Calculated properties

When the reaction O-H* + SiMe2(NMe2)2 → O-SiMe2(NMe2)* + HNMe2 (first ligand exchange) on α-cristobalite SiO2(101) with 4.9 single silanols per nm² (1.63 nm² cell) is calculated with rev-vdW-DF2//r2SCAN+rVV10 (remark: r2SCAN+rVV10 missed its lab check on barriers; a higher saddle may lie on the way), the activation barrier relative to the adsorbed state is 0.51 eV and the transition-state energy relative to the separated reactants is -0.40 eV.
We ran r2SCAN+rVV10 on the etch step (*Si)2(*SiCl)SnCl + HCl(g) → (*Si)2SnCl2 + *SiHCl (HCl breaking the Sn-Si dimer bond; Sn in place of the reacting Si atom) on silicon (100) surface in the 2×1 reconstruction with one chlorine atom at each end of every dimer (simulation cell of 1.18 nm²) (remark: this method missed its lab check on barriers) and found that its activation barrier relative to the adsorbed reactants is 1.58 eV, its transition-state energy relative to the separated reactants is 1.38 eV and its reverse activation energy is 1.28 eV.